DFT results

RuZrNbN2 (R3m, #160) was studied in MACE-MPA-0 (machine-learned potential), where its volume equals 12 Å³ per atom.

Within DFT-PBEsol, Np2Rh2Al (P4/mbm, #127) (remark: without LO-TO splitting) is found to have a top optical phonon of 278 cm⁻¹.

Within DFT-r2SCAN, Y4Al5Zn (Amm2, #38) (uniaxial strain ε = +0.5% along [100]) is found to have a lattice constant a of 4.496 Å, a lattice constant b of 3.661 Å, a lattice constant c of 27.16 Å, a density of 4.130 g/cm³, a mean distance to the nearest neighbour of 2.804 Å and a shortest distance from Al to its first shell of neighbours of 2.537 Å.

Na2SeS (P63mc, #186) (-0.8% (10-10) biaxial strain) was studied in DFT-PBEsol, where its calculated smallest direct gap equals 0.719 eV.

Within DFT-PBEsol, Ag2Rh5 (I4/mmm, #139) (remark: without LO-TO splitting) is found to have a top optical phonon of 239 cm⁻¹.

Within MS-PBEl, Pd5AuSb (P4/mmm) is found to have a density of states within about 0.2 eV of the Fermi level of 0.543 states/eV per atom.

Within DFT-PBEsol, Zr4C2NO (P2/m, #10) is found to have a density of states within about 0.4 eV of the Fermi level of 0.277 states/eV per atom and an energy relative to the Cmmm order of -12.01 meV/atom.

Within PET-OMAD-S (machine-learned potential), In3Al5N7P (P3m1, #156) is found to have an elastic constant C44 of 49.12 GPa, a Poisson's ratio (Hill average) of 0.342, a longitudinal speed of sound in a polycrystal of 6.700 km/s, a transverse speed of sound in a polycrystal of 3.284 km/s and an elastic Debye temperature of 466.4 K.

Within vdW-DF3-opt2, K2LiGaF6 (Fm-3m, #225) (under 7.5 GPa pressure) (remark: doubtful) is found to have a hole mass (harmonic mean over directions) of 2.284 m_e.

Within GLLB-SC, Cd4ZnSTe4 (Cm, #8) is found to have a mean electron mass of 0.09 electron masses.

Within r2SCAN+D3(BJ), monoclinic tetrathiafulvalene (C6H4S4) (under 4 GPa pressure) is found to have a longest distance from C to its first shell of neighbours of 1.346 Å and a change in volume of -15.75 %.

Within rev-vdW-DF2, InGaO3 (Cmc21, #36) (-1% (010) biaxial strain) is found to have a mean electron mass of 0.21 electron masses.

Within DFT-PBEsol, CuGeSiP3 (Cm, #8) is found to have a density of states within about 0.4 eV of the Fermi level of 0.205 states/eV per atom.

Within MACE-MPA-0 (machine-learned potential), TaMoNi12Ga2 (I4/mmm, #139) is found to have a shear modulus (Hill average) of 94.90 GPa, a Young's modulus (Hill average) of 246.1 GPa, an elastic constant C11 of 342.2 GPa, an elastic constant C12 of 99.20 GPa, an elastic constant C13 of 161.9 GPa and an elastic constant C33 of 283.4 GPa.

K2TiWN4 (I-4, #82) was studied in r2SCAN+SOC, where its energy of formation equals -1.0 eV per atom.

Within r2SCAN+SOC, LaPdCuZn (R3m, #160) is found to have a density of states within about 0.2 eV of the Fermi level of 0.583 states/eV per atom and a mean Fermi velocity of 5.113 10⁵ m/s.